Calculated properties

a Si dangling bond (backed by two Si and one O) with added Cl near the interface of HfSiO4 on Si(001) (0.7 Å into the Si from interface 1, the upper (001) face of Si against HfSiO4) was studied in HISS (remark: one site in one model; the site was built around H, so may be tight; a lower structure may be missing; not checked against measurements), where its Cl binding energy at fixed charge state q = 0 (free-atom reference, positive = bound) equals 3.93 eV, its binding energy referenced to a single Cl atom in vacuum (p-type limit with E_F at the Si VBM, positive for exothermic binding) equals 3.44 eV, its Cl binding energy with respect to the isolated atom, Fermi energy at the centre of the Si band gap (positive if binding is favourable) equals 3.93 eV and its E_bind (isolated Cl atom reference, E_F = E_CBM(Si), > 0 if bound) equals 3.92 eV.